At the r²SCAN on HSE06 geometries level, a Zn_Si-Cu_i pair in silicon (charge 0, spin 1/2, about Cs symmetry, nucleus: Si with 4 Si at 2.35 to 2.36 Å, 3.81 Å from the atom with the most spin, mean of 2 alike) (remark: the isotropic part lacks core polarization) shows an isotropic ²⁹Si hyperfine coupling a of -7.80 MHz and an axial ²⁹Si hyperfine coupling b (A∥ = a + 2b) of -2.43 MHz.

According to PBE0-D3(BJ)/SMD//B3LYP-D4 with no outer waters and a literature proton hydration energy, the proton dissociation step [TiF(OH)(H2O)4]^2+ <=> [TiOF(H2O)4]^+ + H^+ in water (remark: the same calculation in ωB97M-V/SMD missed its lab check; the method's mean absolute error on like measurements is 4.1 log units) has a pKa at 25 °C of -6.2.

According to PBEsol + Landauer transport, oxygen as an impurity at the asymmetrical 86° (8 -9 1 5)//(4 -3 -1 -15) boundary in h.c.p. ruthenium (lowest arrangement found, 1.93 solute atoms per nm²) (remark: the same calculation in r2SCAN missed its lab check on pure metals' clean boundaries; the solute changed the boundary's structure) has a specific resistance added to the clean boundary's of 0.021 fΩ m², a specific resistance of 0.836 fΩ m², a mean electron reflection probability (incident from the (8 -9 1 5) grain) of 54.8 %, a mean electron reflection probability (incident from the (4 -3 -1 -15) grain) of 60.6 % and a Landauer conductance per area of 0.6901 ×10¹⁵ S/m².

At the DFT-PBEsol level, the point defect Ga_Si in B20 cobalt monosilicide (remark: not checked against measurements) shows a relaxation volume of 2.9 Å³, a slope of the formation energy with tensile biaxial strain in the (001) plane of -52 meV/% and a slope of the formation energy with tensile strain under uniaxial stress along [100] of -19 meV/%.

At the rev-vdW-DF2 level, the reaction Ni(dmap)2* → Ni(CH3N(CH2)CH2CH(CH3)O)(dmap)* + H* on Ni(111) (dmap: 1-dimethylamino-2-propoxide) shows a C-H distance in the transition state (breaking bond) of 1.53 Å, a magnitude of the transition state's imaginary frequency (rigid slab) of 829 cm-1, a net Bader charge on the adsorbate in the transition state of -0.35 e and a zero-point correction to the forward barrier of -0.19 eV.

At the B2GP-PLYP-D3(BJ)//ωB97X-D3(BJ) level, the gas-phase dissociative ionization e⁻ + ZnMe(NCO) → ZnMe⁺ + NCO + 2 e⁻ (remark: not checked against measurements) shows a thermochemical threshold energy at 0 K of 11.95 eV.

At the HSE06 on r²SCAN geometries level, a Ga atom (neighbours O at 1.83, 1.89, 1.89 and 2.06 Å; nearest metal In at 2.96 Å; 1.69 Å from the defect) at an O vacancy (charge +1; the missing O was bonded to 3 In and 1 Ga; nearest metals Ga at 1.7 Å, In at 1.9 Å, In at 2.4 Å, In at 3.2 Å and Ga at 3.4 Å) in In-Ga-O in the amorphous phase (In:Ga at. ratio 3:1) (remark: a learned potential made the glass; it may ionize in a larger cell; this form is never the stable one in HSE06) shows a net s spin on the atom (in its PAW sphere) of 0.042 electrons, a net p spin on the atom (in its PAW sphere) of 0.047 electrons and a net d spin on the atom (in its PAW sphere) of 0.011 electrons.

According to PBEsol ΔSCF on HSE06 geometries, an O atom (bonded to 3 Hf at 2.04 to 2.21 Å; 5.0 Å from the defect's centre; 4.3 Å into the amorphous HfO2 from the interface) at an O vacancy (charge +1; spin moment 1 μB; 1.7 Å into the amorphous HfO2 from the interface) in a stack of amorphous HfO2 film on amorphous Al2O3 (remark: atoms' shifts narrowly missed their lab check; one small model of the interface; the mean of any spin-split line; includes a wider rearrangement of the stack; the carrier is trapped on other atoms nearby) has a core-level O 1s binding-energy shift (relative to the same atom without the defect) of 1.00 eV.

At the r²SCAN-D4//ωB97X-D3(BJ) level, the gas-phase dissociative ionization e⁻ + Zn(NEt2) → Zn + NEt2⁺ (rearranged) + 2 e⁻ (remark: not checked against measurements) shows a thermochemical threshold energy at 0 K of 5.77 eV.

At the LAK on r²SCAN geometries level, an H atom (neighbours Ga at 1.70 Å (which has 3 O), Zn at 1.76 Å (3 O); nearest O at 2.59 and 2.73 Å) at an O vacancy holding one H (charge -1; as H on metal; the missing O was bonded to 1 In, 1 Ga and 2 Zn; nearest metals Ga at 1.9 Å, Zn at 2.1 Å, In at 2.3 Å, Ga at 2.4 Å and Zn at 2.5 Å) in a-InGaZnO4 obtained at a quenching rate of 270 K ps⁻¹ (remark: such values missed their lab check, which had only other elements; a learned potential made the glass; metals trap two of the electrons, and in HSE06 such forms are almost never as stable as charge +1) shows a quadrupole coupling C_Q of ²H of 0.068 MHz and a field-gradient asymmetry η of 0.18.

At the PW6B95-D3(BJ)//ωB97X-D3(BJ) level, the reactant complex of the gas-phase protolysis Ru(EtCp)(dmpd) + HCl → Ru(dmpd)Cl + EtCpH (singlet; EtCpH: 1-ethylcyclopentadiene, dmpd: 2,4-dimethylpentadienyl) (remark: not checked against measurements) shows an enthalpy at 298 K relative to the separated reactants of -32.8 kJ/mol.

At the rev-vdW-DF2 level, CHCHCH* → C2H2* + CH* on Al/Ni-terminated NiAl(110) (remark: not checked against measurements) shows a reaction energy (each species adsorbed separately) of 0.06 eV.

At the ωB97M-V/SMD//B3LYP-D4 level, the aqueous cleavage of the B-O bond of B(OH)2-OSi(OH)3 (a cluster model of borosilicate glass) by acid hydrolysis with H3O⁺ (3 further explicit waters, etchant at 1 mol/L, associative path) (remark: this method missed its lab check; probably too high, as the hydronium must stay beside the bond) shows a gas-phase electronic part of the Gibbs energy barrier at 25 °C of -32.2 kJ/mol, a continuum solvation part of the Gibbs energy barrier at 25 °C of 36.8 kJ/mol, a zero-point part of the Gibbs energy barrier at 25 °C of 9.2 kJ/mol, a thermal enthalpy part of the Gibbs energy barrier at 25 °C of -6.3 kJ/mol and an entropic (-TΔS) part of the Gibbs energy barrier at 25 °C of 68.0 kJ/mol.

At the transition-state theory on optB88-vdW//r²SCAN+rVV10 level, the reaction [C5H4N]* + Hf(OtBu)4 → OtBu* + [C5H4N]Hf(OtBu)3* (Hf(OtBu)4 = tetrakis(tert-butoxo)hafnium) at a full inhibitor layer of pyridine (bound by pyridine → C5H4N* + ½ H2; 4.7 per nm²), less one molecule per cell, on bare W(110) (1.48 nm² cell, gas at 10 Pa) (remark: not checked against measurements; from a constrained structure, not a true saddle; the final products' energy is unknown; with estimated vibrations) shows a log10 of the net rate per site in s⁻¹, ignoring competing reactions (150 °C) of -39.8, a log10 of the net rate per site in s⁻¹, ignoring competing reactions (250 °C) of -33.6 and a log10 of the net rate per site in s⁻¹, ignoring competing reactions (350 °C) of -29.3.

At the B2GP-PLYP-D3(BJ)//ωB97X-D3(BJ) level, the gas-phase dissociative ionization e⁻ + TiCl3(OH) → TiCl3⁺ + OH + 2 e⁻ (remark: not checked against measurements) shows a thermochemical threshold energy at 0 K of 13.27 eV.

According to PBEsol ΔSCF on r²SCAN+rVV10 geometries, a C atom (bonded to 4 F) of intact adsorbed CF4 on clean m-HfO2(-111) (coverage 0.76 per nm²) (remark: its lab check passed, but had no case like this; less sure, as electrons probably drifted into a level that the hole pulls down) has a core-level C 1s binding energy (from the vacuum level of the adsorbate-free surface, calibrated to one measured line) of 300.89 eV.

According to B2GP-PLYP-D3(BJ)//ωB97X-D3(BJ), gaseous Mo(PF3)2⁺ (sextet, cation of: bis(trifluorophosphine)molybdenum) (remark: the doublet is spin-contaminated, so the true gap may differ much; a ground state's spin is unsure) has an electronic energy of the doublet relative to the sextet of 0.63 eV.

At the transition-state theory on r²SCAN+rVV10 level, one Kr atom in a-SiBCN (8 at.% H, Si28B24N54C8H10 supercell) (at one cell's bottleneck, in a ring of 8 Si, 3 B and 11 N atoms, centred 1.94 Å from the nearest atom of the undisturbed glass, closest contact Kr to H 2.37 Å) (remark: not checked against measurements; the glass is a bond-switching model; uncertain by an order of magnitude or more; a real film may be far more permeable) shows a log10 of the permeability in mol/(m s Pa) (that cell's, dilute gas, 200 °C) of -38.1 and a log10 of the permeability in mol/(m s Pa) (that cell's, dilute gas, 400 °C) of -31.0.

According to RPBE on r²SCAN+rVV10 geometries, one Nb atom on free-standing monolayer h-BN with a single B vacancy whose 3 rim atoms are replaced by O (remark: the same calculation in r2SCAN+rVV10 missed its lab check) has a binding energy (at its deepest site, against the free atom, positive if bound) of 1.09 eV, an energy relative to the free atom (at the transition state for passing through) of 0.63 eV, an energy relative to an adatom on the pristine sheet (at its deepest site) of -0.63 eV and an energy relative to an adatom on the pristine sheet (at the transition state for passing through) of 1.10 eV.

At the DFT (LDA) level, anatase TiO2 with 6 Zr for Ti in 8 formula units (one quasi-random cell, stress-free, space group P-1, the ideal anatase cell's axes a ≤ b) (remark: the same calculation in r2SCAN+rVV10 missed its lab check) shows a soft-mode frequency along a of 255 cm-1, a soft-mode frequency along b of 149 cm-1, a soft-mode frequency along c of 329 cm-1, a soft-mode share of the ionic permittivity along a of 0.45, a soft-mode share of the ionic permittivity along b of 0.13 and a soft-mode share of the ionic permittivity along c of 0.28.

At the DFT-PBEsol level, Ca-doped polar orthorhombic (Pca2_1) HfO2 with Ca on 3.12% of cation sites, compensating vacancies on 1.56% and uncompensated vacancies on 1.56% of the O sites (stress-free, one quasi-random Hf31CaO62 cell, uniform polarization reversal with the polar and spacer layers swapping roles) (remark: not checked against measurements) shows a switching barrier of 68.5 meV per formula unit, an energy of the reversed state relative to the start, with the dopants left in place of 19.2 meV per formula unit and a spontaneous polarization (half the charge switched along c) of 53.7 μC/cm².

According to ωB97M-V/SMD//B3LYP-D4, OH⁻ attack on a Ge(SiH3)(OH)2-SiH3 cluster representing SiGe with Ge–Si bond rupture in aqueous medium (3 further explicit waters, etchant at 1 mol/L, associative path) (remark: this method missed its lab check; ωB97M-V's barriers for Ge and SiGe are far above those from measured etch rates) has a gas-phase electronic part of the Gibbs energy barrier at 25 °C of -65.3 kJ/mol, a continuum solvation part of the Gibbs energy barrier at 25 °C of 85.3 kJ/mol, a zero-point part of the Gibbs energy barrier at 25 °C of 0.9 kJ/mol, a thermal enthalpy part of the Gibbs energy barrier at 25 °C of -2.9 kJ/mol and an entropic (-TΔS) part of the Gibbs energy barrier at 25 °C of 59.2 kJ/mol.

At the PBE0-D3(BJ)/SMD//B3LYP-D4 level, the aqueous cleavage of the Si-O bond of Si(OH)2F-OSi(OH)3 (a cluster model of SiO2) by water (helped by H3PO4) (3 further explicit waters, etchant at 1 mol/L, associative path) (remark: this method missed its lab check; the change with temperature is unreliable) shows a log10 of the Eyring rate per bond in s⁻¹ (80 °C, 1 mol/L of etchant) of 4.0 and a log10 of the Eyring rate per bond in s⁻¹ (160 °C, 1 mol/L of etchant) of 3.4.

At the ωB97X-D3(BJ) level, gaseous Si(OH)(OtBu)2⁻ (singlet, anion of: bis(tert-butoxo)(hydroxo)silicon) shows a shortest Si-O distance (center to ligand) of 1.720 Å, a longest Si-O distance (center to ligand) of 1.767 Å, a smallest O-Si-O angle of 94 degrees and a largest O-Si-O angle of 100 degrees.